Computed values

## glassy In₂O₃, reaction In-O + H2O → In-OH + H-O of one molecule with one In-O bond, for one 2.23 Å bond chosen as representative, with 6 O around the In under attack and 4 In around the leaving O, at 101°, 103° and 114° to the bond
r²SCAN on r²SCAN+rVV10 geometries results
remark: barely checked against measurements; a learned potential made the glass; other bonds change too; probably about 0.2 eV too low, to judge by coupled cluster on molecules; the search is unsure in glasses with a metal; includes the molecule's move from another atom, where it may react more easily
reaction barrier measured from the molecule's most stable state beside the bond: 1.32 eV

## gas-phase conversion of TaCl₅ to Ta(NH₂NH)Cl₄ via protonolysis by N₂H₄ with release of HCl
transition-state theory with Eckart tunneling on r²SCAN-D4//ωB97X-D3(BJ) results
remark: the same calculation in ωB97M-V missed its lab check on rates; overstated, as the saddle lies below the reactants
log10 of the high-pressure-limit rate constant (cm³ molecule⁻¹ s⁻¹) at 100 °C: -14.0
log10 of the high-pressure-limit rate constant (cm³ molecule⁻¹ s⁻¹) at 200 °C: -14.2
log10 of the high-pressure-limit rate constant (cm³ molecule⁻¹ s⁻¹) at 300 °C: -14.4
log10 of the high-pressure-limit rate constant (cm³ molecule⁻¹ s⁻¹) at 400 °C: -14.5

## rock salt MgO, Hᵢ-Hᵢ associate, q = 0, C3v
PBEsol at r²SCAN's lattice results
remark: the structure may be metastable in r2SCAN; the structure changed as it relaxed
d(H–H) at the defect (78-site cell, 1 k-point): 0.884 Å

## fluorosilicate glass (SiOF) with 7% F (modelled as Si36F8O68), reaction Si-F + HBr → Si-Br + HF of one molecule with one Si-F bond, at one 1.57 Å bond picked as typical, with the attacked Si bonded to 1 F and 3 O, and the leaving F to 1 Si, before the molecule comes
r²SCAN+rVV10 results
remark: the glass is a bond-switching model
Bader charge on the attacked Si atom: 3.28 e
leaving F Bader charge: -0.84 e

## zinc-blende GaSb [F-43m], Si on Ga's site, charge +1, no free-carrier scattering, 1e20 defects/cm³
HSE06 (partly with r²SCAN force constants) + T-matrix and Boltzmann transport results
remark: the same calculation in r2SCAN missed its lab check on dopants that give free carriers; the defect's scattering is probably a little low
avg. phonon-defect scattering rate (ΔIFC only, f = 0.5 THz): 0.0031 ns⁻¹
avg. phonon-defect scattering rate (ΔIFC only, f = 1 THz): 0.067 ns⁻¹
avg. phonon-defect scattering rate (ΔIFC only, f = 1.5 THz): 2.4 ns⁻¹
avg. phonon-defect scattering rate (ΔIFC only, f = 2 THz): 15 ns⁻¹
avg. phonon-defect scattering rate (ΔIFC only, f = 3 THz): 6.6 ns⁻¹

## amorphous mixed oxide of indium, gallium and zinc in the atomic proportions 2:2:1, Ga atom (bonded to 5 O; 2.88 Å from the defect) at interstitial H (charge -1; as a hydroxyl; nearest metals Ga at 2.3 Å, In at 2.7 Å, Ga at 2.9 Å, In at 2.9 Å and Ga at 2.9 Å)
r²SCAN results
remark: not checked against measurements; a learned potential made the glass; metals trap two of the electrons, and in HSE06 such forms are almost never as stable as charge +1; without the cell's charged background, about 0.2 eV higher per unit of positive charge; with the core hole its sign may differ
Ga 1s BE shift (initial state only) vs. mean Ga BE of the defect-free film: -0.21 eV
Ga 1s BE shift (initial state only, same atom, defective minus pristine): 0.09 eV

## CH₂C(a) → CH₂(a) + C(a) on the copper (111) surface
non-spin-polarized r²SCAN+rVV10//rev-vdW-DF2 in VASP results
remark: the same calculation in rev-vdW-DF2 missed its lab check; these minima needn't be the lowest
forward barrier height from the neighboring reactant-side minimum to the saddle point: 2.504 eV
transition-state energy relative to the local minimum just after it on the reaction path: 0.307 eV

## amorphous HfO₂ surface bearing 6.7 OH groups per nm², reaction O-H* + Hf(OtBu)4 → O-Hf(OtBu)3* + tBuOH (Hf(OtBu)4 = tetrakis(tert-butoxo)hafnium) at a full inhibitor layer of acetylacetone (enol) (bound by Hacac + OH* → C5H7O2* + H2O; 3.3 per nm²), cell footprint 1.19 nm²
ωB97M-V//r²SCAN+rVV10 results
remark: not checked against measurements; crowded by its periodic images; from a constrained structure, not a true saddle; one patch of a glass that a learned potential made
reaction barrier from the adsorbed state: 4.24 eV